Computed values

Calculations on AlNb4O16Sb3 (space group P1) with r2SCAN+D3(BJ) (remark: doubtful) yield a hole mass (harmonic mean over directions) of 3.399 m_e.

Calculations on BiNaO6Zr2 (space group Imm2) with SCAN+rVV10 yield a hole mass (harmonic mean over directions) of 1.737 m_e.

With optB88-vdW, we obtain for Br4F4K3Rb (space group Amm2) a hole mass (harmonic mean over directions) of 1.778 m_e and an energy of mixing from KBrF and RbBrF in the I4/mmm structure of 4.670 meV/atom.

Calculations on HgBeS2 (space group Cm) with r2SCAN meta-GGA yield a hole mass (harmonic mean over directions) of 0.439 m_e.

Calculations on Au2Bi2CsK2Rb (space group Pm) with DFT (PBEsol) (remark: doubtful) yield a hole mass (harmonic mean over directions) of 1.411 m_e.

With LDA (VWN), we obtain for Al2As2BP (space group P3m1) a hole mass (harmonic mean over directions) of 0.237 m_e.

Calculations on CdHgS8Sb4 (space group C2/m) with rVV10 yield a hole mass (harmonic mean over directions) of 0.548 m_e, a shear modulus (Hill average) of 11.23 GPa, a Young's modulus (Hill average) of 30.25 GPa, a highest zone-centre vibration of the computed cell of 314.8 cm⁻¹, an energy of mixing from HgSb2S4 and CdSb2S4 in the C2/m structure of 8.525 meV/atom and a Poisson's ratio (Hill average) of 0.346.

Calculations on Sc2SnSeS3 (space group Cm) with r2SCAN+SOC yield a hole mass (harmonic mean over directions) of 0.577 m_e and an energy of mixing from Sc2SnSe4 and Sc2SnS4 in the C2/m structure of -3.775 meV/atom.

Calculations on HLaSe2 (space group P21/m) with r2SCAN meta-GGA (remark: doubtful) yield a hole mass (harmonic mean over directions) of 0.600 m_e.

With r2SCAN meta-GGA, we obtain for O2SScY (space group P4mm) (remark: doubtful) a hole mass (harmonic mean over directions) of 0.936 m_e.

Calculations on As2Be2BiGe2P (space group C2) with SCAN+rVV10 (remark: doubtful: the gap is so narrow that the bands may be inverted) yield a hole mass (harmonic mean over directions) of 0.136 m_e.

Calculations on HgSc2SeTe3 (space group P1) with vdW-DF-cx yield a hole mass (harmonic mean over directions) of 1.451 m_e.

Calculations on AlBSe4Zn (space group I-4) with LDA+U yield a hole mass (harmonic mean over directions) of 0.850 m_e.

Calculations on FLi2O2Rh (space group P-3m1) with DFT-LDA (remark: doubtful) yield a hole mass (harmonic mean over directions) of 5.806 m_e.

Calculations on InN7Sc6 (space group Immm) with DFT (PBEsol) yield a hole mass (harmonic mean over directions) of 0.403 m_e, a shear modulus (Hill average) of 148.9 GPa, a Young's modulus (Hill average) of 360.6 GPa, a Poisson's ratio (Hill average) of 0.211 and a longitudinal speed of sound in a polycrystal of 8.976 km/s.

With r2SCAN+SOC, we obtain for Br6Fr2KY (space group Fm-3m) a hole mass (harmonic mean over directions) of 1.850 m_e.

With MS1, we obtain for FrGaS2 (space group C2/c) a hole mass (harmonic mean over directions) of 2.726 m_e.

Calculations on CdPb2S3 (space group P-3m1) with GLLB-SC yield a hole mass (harmonic mean over directions) of 0.503 m_e.

With AM05, we obtain for Ag2CaTe2 (space group P-3m1) a hole mass (harmonic mean over directions) of 0.230 m_e.

With DFT (PBEsol), we obtain for Al2CTe (space group I-42d) a hole mass (harmonic mean over directions) of 0.408 m_e, a shear modulus (Hill average) of 52.39 GPa, a Young's modulus (Hill average) of 132.6 GPa, an elastic constant C11 of 152.3 GPa and an elastic constant C12 of 55.29 GPa.

Calculations on As2Li4Sr (space group R-3m) with r2SCAN meta-GGA yield a hole mass (harmonic mean over directions) of 0.395 m_e.

Calculations on BaHLiSe (space group P4/nmm) with DFT-LDA yield a hole mass (harmonic mean over directions) of 0.451 m_e.

With DFT (PBEsol), we obtain for Al3GaIn4Sb8 (space group P-4m2) (remark: doubtful: the gap is so narrow that the bands may be inverted) a hole mass (harmonic mean over directions) of 0.051 m_e.

Calculations on O4Sc4Se3 (space group Amm2) with r2SCAN meta-GGA yield a hole mass (harmonic mean over directions) of 0.084 m_e.